HSE06 ΔSCF on r²SCAN+rVV10 geometries run on bare, unpassivated (1̄11) surface of the monoclinic polymorph of HfO₂, C atom (in C11H10Co2O5; bonded to 2 C and 2 Co) of the adsorbed product of the step CCTBA → CO* + C11H10Co2O5* (CCTBA dissociates at its Co-C bond), adsorbed at an areal density of 0.76/nm² (remark: its lab check passed, but had no case like this; the product may have lower forms) finished: core-level C 1s binding energy (from the vacuum level of the adsorbate-free surface, calibrated to one measured line) = 289.65 eV